First-principles data

Task: estimate the HSE06 result for Pb on the Nb site in niobium(II) oxide (space group Pm3̄m, no. 221) (site fraction 1/12).
Answer: near-Fermi-level density of states (DOS, window half-width ≈ 0.4 eV) 0.249 states/eV per atom

Q: What does PBEsol give for the Tl₂Pd₃Se₄(001) surface (space group Fmmm, no. 69) (film 12.0 angstroms in thickness)?
A: The VBM depth below vacuum is 4.61 eV.

Q: What does SevenNet-l3i5+D3(BJ) (machine-learned potential) give for LaSc₂AlO₆ (space group R3, no. 146)?
A: The V/N is 11.6 Å^3/atom.

Q: What does mBEEF give for Y₂IrGa₃ (space group P6₃/mmc, no. 194)?
A: The near-Fermi-level density of states (DOS, window half-width ≈ 0.4 eV) is 0.432 states/eV per atom.